1. NiRu (Pm-3m), on the lattice of NiMn: r²SCAN total magnetic moment per atom 0.0 Bohr magnetons per atom
2. YbNi4Au (F-43m): BEEF-vdW (remark: 4f moments left out) total magnetic moment per atom 0.2 Bohr magnetons per atom
3. HfFe4Pd (F-43m): r²SCAN+rVV10 total magnetic moment per atom 1.6 Bohr magnetons per atom
4. VCu3 (Pm-3m): PBEsol total magnetic moment per atom 0.7 Bohr magnetons per atom
5. V2Se3Te (P-6m2), on the lattice of Mo2Se3Te: PBEsol+SOC total magnetic moment per atom 0.3 Bohr magnetons per atom
6. Co4Ga3Ge (P4/mmm), +1% uniaxial strain along [110]: AM05 total magnetic moment per atom 0.2 Bohr magnetons per atom
7. Fe6ZnGe (P4/mmm): r²SCAN total magnetic moment per atom 1.8 Bohr magnetons per atom
8. MgVO3 (Cmcm), -1% uniaxial strain along [001]: HSE06 total magnetic moment per atom 0.2 Bohr magnetons per atom
9. Co4Ti3Ni (Im-3m): PBEsol total magnetic moment per atom 0.1 Bohr magnetons per atom
10. VNiPt2 (P4/mmm): PBEsol total magnetic moment per atom 0.3 Bohr magnetons per atom
11. VMnIrNi (Pmmm), +2% uniaxial strain along [100], other dimensions held: PBEsol+SOC (remark: doubtful) total magnetic moment per atom 0.5 Bohr magnetons per atom
12. LaTiZnGe2 (I-4m2): SCAN total magnetic moment per atom 0.1 Bohr magnetons per atom
13. Cr2FeAl (Pmmm), +2.4% biaxial strain in the (001) plane, other dimensions held: optB88-vdW+SOC (remark: doubtful) total magnetic moment per atom 0.2 Bohr magnetons per atom
14. WVS3Te (P3m1): SCAN+rVV10 total magnetic moment per atom 0.2 Bohr magnetons per atom
15. VSnS3Se (P3m1): LDA total magnetic moment per atom 0.2 Bohr magnetons per atom
16. PtCo4Pd (P2/m), on the lattice of MnCo4Pd: PBEsol total magnetic moment per atom 1.2 Bohr magnetons per atom